Within GGA-PBE, ZnMgHg₂Cd₆Te₁₀ (space group No. 6) ((001) plane strained biaxially by +2%) is found to have a strain energy Es of 5.294 meV per atom and an average of the two in-plane principal stresses (tension taken as positive) of 1.235 GPa.

ordered Hf₀.₂₅Ti₀.₇₅O₂ (space group No. 21) ((010) plane strained biaxially by +1.5%) was studied in MACE-MPA-0+D3(BJ) (machine-learned potential), where its strain energy Es equals 4.625 meV per atom and its average of the two in-plane principal stresses (tension taken as positive) equals 4.082 GPa.

Within r²SCAN, potassium lutetium sulfide (space group No. 166) ((101̄0) plane strained biaxially by -1.5%) is found to have a strain energy Es of 3.732 meV per atom and an average of the two in-plane principal stresses (tension taken as positive) of -1.650 GPa.

Within MACE-MPA-0 (machine-learned potential), MnFe4Ni11 (space group Cm) (+1.2% biaxial strain in the (010) plane) is found to have a strain energy Es of 2.177 meV per atom and an average of the two in-plane principal stresses (tension taken as positive) of 2.506 GPa.

ordered Cd₀.₅Hg₀.₅Te (space group No. 156) (ε_[112̄0] = -0.5%, uniaxial) was studied in GGA-PBE, where its strain energy Es equals 0.086 meV per atom and its uniaxial normal stress (compression negative) equals -0.158 GPa.

Within revPBE+D3, Na₃AsP₂H₁₈ (space group No. 164) ((101̄0) plane strained biaxially by +1.5%) is found to have a strain energy Es of 0.101 meV per atom and an average of the two in-plane principal stresses (tension taken as positive) of 0.750 GPa.

Within GGA-PBEsol, cubic strontium fluoride ((110) plane strained biaxially by -0.5%) is found to have a strain energy Es of 0.317 meV per atom and an average of the two in-plane principal stresses (tension taken as positive) of -0.637 GPa.

Within PET-MAD-S 1.6 (machine-learned potential), MgZnSe2 (space group P3m1) (-1.6% biaxial strain in the (0001) plane) is found to have a strain energy Es of 3.992 meV per atom and an average of the two in-plane principal stresses (tension taken as positive) of -1.662 GPa.

Within PBE+D3(BJ), GeSbSe (space group No. 52) (+1.5% equibiaxial strain in (001), other strain components zero) is found to have a strain energy Es of 3.113 meV per atom and an average of the two in-plane principal stresses (tension taken as positive) of 1.183 GPa.

ordered Sn₀.₅Ge₀.₅Te (space group No. 12) (+1.5% equibiaxial strain in (100), other strain components zero) was studied in PET-MAD-S 1.6 (machine-learned potential), where its strain energy Es equals 3.067 meV per atom and its average of the two in-plane principal stresses (tension taken as positive) equals 1.058 GPa.

TiSnBa₂O₆ (space group No. 123) ((110) plane strained biaxially by -0.5%) was studied in rigid-ion Morse (force field), where its strain energy Es equals 0.695 meV per atom and its average of the two in-plane principal stresses (tension taken as positive) equals -1.668 GPa.

Al₄Ni₃Pt (space group No. 123) ((001) plane strained biaxially by +2.4%) was studied in MACE-MPA-0 (machine-learned potential), where its strain energy Es equals 4.164 meV per atom and its average of the two in-plane principal stresses (tension taken as positive) equals 2.198 GPa.

Within MACE-MPA-0 (machine-learned potential), AgCo₂ (space group No. 139) ((001) plane strained biaxially by -3.6%) is found to have a strain energy Es of 10.80 meV per atom and an average of the two in-plane principal stresses (tension taken as positive) of -4.668 GPa.

Within PET-MAD-S 1.6 (machine-learned potential), ordered Ge₀.₃Si₀.₇ (space group No. 44) ((001) plane strained biaxially by -1.6%) is found to have a strain energy Es of 4.850 meV per atom and an average of the two in-plane principal stresses (tension taken as positive) of -2.373 GPa.

Ga₃N₂P (space group No. 156) ((0001) plane strained biaxially by +2.4%) was studied in PET-OMAD-S (machine-learned potential), where its strain energy Es equals 11.90 meV per atom and its average of the two in-plane principal stresses (tension taken as positive) equals 5.527 GPa.

Within SevenNet-0+D3(BJ) (machine-learned potential), tantalum nitride (space group No. 109) (+2% equibiaxial strain in (001), other strain components zero) is found to have a strain energy Es of 22.26 meV per atom and an average of the two in-plane principal stresses (tension taken as positive) of 15.76 GPa.

Within PET-OMat-S (machine-learned potential), GaIn₂BiSe₆ (space group No. 146) (+3.6% shear deformation between [112̄0] and [0001]) is found to have a strain energy Es of 1.577 meV per atom and a shear stress τ of 0.525 GPa.

Within r²SCAN, Sn₃SeTe₂ (space group No. 164) ((0001) plane strained biaxially by -2.25%) is found to have a strain energy Es of 7.693 meV per atom and an average of the two in-plane principal stresses (tension taken as positive) of -1.548 GPa.

Within MACE-MPA-0 (machine-learned potential), ordered EuS₀.₅Te₀.₅ (space group No. 123) (ε_[001] = -2%, uniaxial) is found to have a strain energy Es of 4.132 meV per atom and a uniaxial normal stress (compression negative) of -2.256 GPa.

Within GGA-PBEsol, ZrO2 (space group P42/nmc) (-0.75% uniaxial strain along [110]) is found to have a strain energy Es of 0.918 meV per atom and a uniaxial normal stress (compression negative) of -3.216 GPa.

gallium antimonide (-4.5% equibiaxial strain in (111), other strain components zero) was studied in PBE+D4, where its strain energy Es equals 53.82 meV per atom and its average of the two in-plane principal stresses (tension taken as positive) equals -7.327 GPa.

Within PW91, V₂NbTaO₁₀ (space group No. 38) ((001) plane strained biaxially by +1%) is found to have a strain energy Es of 1.711 meV per atom and an average of the two in-plane principal stresses (tension taken as positive) of 1.702 GPa.

cubic calcium fluoride (ε_[110] = +0.75%, uniaxial) was studied in PET-OMAD-S (machine-learned potential), where its strain energy Es equals 0.247 meV per atom and its uniaxial normal stress (compression negative) equals 0.772 GPa.

Within GGA-PBE, cubic perovskite HgCsF₃ (+2.4% equibiaxial strain in (001), other strain components zero) is found to have a strain energy Es of 7.743 meV per atom and an average of the two in-plane principal stresses (tension taken as positive) of 2.286 GPa.